As measured, Fe3Al (Fm-3m) has an ordered moment of 1.46 μB (D03, for Fe, Fe1 site). When D03-ordered triiron aluminide is calculated with LDA, the near-Fermi-level density of states (DOS, window half-width ≈ 0.2 eV) is 1.259 states/eV per atom, the average band velocity magnitude at EF is 1.518 10⁵ m/s, the DOS spin polarization near EF is 51.05 % and the maximum local spin moment is 2.070 Bohr magnetons. We ran PET-OMat-S (machine-learned potential) on orthorhombic La2P (Pnnm) and found that its average volume per atom is 33.3 Å³ per atom. When Pb5S2Se2Te (R3m) (-2% uniaxial strain along [0001]) is calculated with HSE06, the calculated direct gap Eg,dir is 0.824 eV, the E(ε) − E(0) is 1.823 meV/atom and the σ_uniaxial (tensile > 0) is -0.980 GPa. When rhombohedral CaY2SnO6 (R3) ((10-10) plane strained biaxially by +3%) is calculated with LDA, the E(ε) − E(0) is 15.50 meV/atom and the mean in-plane stress (negative in compression) is 6.062 GPa. We ran HSE06 on TaMo5 (P2/m) (-2% uniaxial strain along [100]) and found that its average volume per atom is 15.7 Å³ per atom. When SrMg4AsP7 (P1) is calculated with PET-OMAD-S (machine-learned potential), the ΔEf is -0.51 eV per atom. When Ti2SiGe3 (Amm2) is calculated with PBEsol+DMFT, the largest long-lived d-shell local moment in the paramagnetic state is 0.200 Bohr magnetons, the instantaneous d-shell moment (maximum over sites) is 1.648 Bohr magnetons and the mass enhancement m*/m is 1.143. We ran r2SCAN on monoclinic Al5P3As2 (C2) (in the unit cell of Ga5P3As2) and found that its mean nearest-neighbour distance is 2.381 Å and its average distance from the Al site to its 4 nearest neighbors is 2.397 Å. When monoclinic Mg2Cd4SeSTe4 (C2) is calculated with r2SCAN, the calculated energy band gap is 0.89 eV. When Sn3InO (Pm-3m) (+2% biaxial strain in the (001) plane, other dimensions held) is calculated with r2SCAN (remark: without LO-TO splitting), the top zone-centre optical mode is 70 cm^-1. We ran PBEsol on rhombohedral CaAu4Sb2 (R-3m) and found that its lowest zone-centre optic mode frequency (negative when imaginary) is -33.00 cm^-1. We ran GW (G0W0@HSE06) on InGa2Al2Sb5 (Cm) and found that its calculated direct gap Eg,dir is 1.373 eV. When AlB2-type HfB2 (P6/mmm) (+2.25% biaxial strain in the (10-10) plane) is calculated with HSE06, the near-Fermi-level density of states (DOS, window half-width ≈ 0.2 eV) is 0.089 states/eV per atom, the E(ε) − E(0) is 19.25 meV/atom and the mean in-plane stress (negative in compression) is 13.31 GPa. When monoclinic La2CuAgPt4Zn4 (P2/m) is calculated with HSE06, the near-Fermi-level density of states (DOS, window half-width ≈ 0.4 eV) is 0.361 states/eV per atom, the maximum zone-centre vibrational frequency of the computational cell is 256.4 cm^-1 and the mixing energy relative to LaAgPt2Zn2 and LaCuPt2Zn2 in the Cccm structure is 0.805 meV/atom. When monoclinic Ta2GaAl (C2) is calculated with HSE06, the calculated energy band gap is 0.00 eV. When cubic IrPTe (P213) is calculated with HSE06, the average volume per atom is 18.2 Å³ per atom.